With r2SCAN+rVV10, we obtain for a free-standing (101) slab of polar orthorhombic (Pca21) HfO₂ with 8 cation layers (polarization along c, per 36 Å² cell: 3 H₂O on each side, 1 H⁺ removed from the positive side and added to the negative side) (remark: not checked against measurements; some molecules are loosely bound and turn easily; sensitive to the arrangement of H; the k-mesh can miss a band edge) an ionisation energy E_I on the P+ side of 6.83 eV, an ionisation energy at the polarisation's negative face of 5.83 eV, a depth of the conduction band minimum below the vacuum level of the positive polar face of 2.01 eV, an electron affinity (EA) on the face with negative polarisation charge of 1.01 eV and a theoretical band gap (counting any surface states) of 4.82 eV.

Calculations on a freestanding Hf₀.₅Zr₀.₅O₂ membrane with (110) faces and 6 cation layers, derived from the tetragonal P42/nmc polymorph (indices based on a 3.6 × 3.6 × 5.2 Å unit cell, layered Hf/Zr ordering, 3 adsorbed H₂O per face, 26 Å² surface cell) with one-shot HSE06 on r2SCAN+rVV10 orbitals and geometries (remark: this method missed its lab check; some molecules are loosely bound and turn easily; sensitive to the arrangement of H; the k-mesh can miss a band edge) yield an ionisation energy from the bulk band edge (face with the higher vacuum level) of 7.07 eV and a bulk-referenced ionization potential on the side with the lower vacuum level of 6.76 eV.

With HSE06 on r2SCAN+rVV10 geometries, we obtain for a freestanding (010)-oriented monoclinic ZrO₂ (P21/c) thin film with a thickness of 6 cation layers (unpassivated) (remark: not checked against measurements; the k-mesh can miss a band edge) an ionisation energy I (mean of top and bottom faces) of 8.92 eV, a χ (mean of both faces) of 3.80 eV and a theoretical band gap (counting any surface states) of 5.13 eV.

With one-shot HSE06 on r2SCAN+rVV10 orbitals and geometries, we obtain for the 4-cation-layer rutile (P42/mnm) TiO₂(110) slab in vacuum (2×1 surface unit cell, area 38 Å², NH₃ adsorbed on both sides, 2 on each) (remark: this method missed its lab check; sensitive to the arrangement of H; the k-mesh can miss a band edge) an E_vac − E_VBM(bulk) averaged over both surfaces of 5.19 eV.